1. SnTiS₃Se(110) [Imm2], 10.1 Å film: GGA-PBEsol electron affinity 5.37 eV